crystal	space group	case	theory	remark	result
Fe2Si	P-3m1	(11-20) surface, 3.9 Å film	GGA-PBEsol	-	average distance from each atom to its closest neighbor 2.391 Å; geometric slab thickness excluding atomic radii 2.319 Å; shortest interatomic distance 2.385 Å
Ir5ZnAl4	P4/mmm	(110) surface, 8.4 Å film	HSE06 hybrid DFT	doubtful: it includes the strain energy of another functional's geometry	surface energy 2.47 J m-2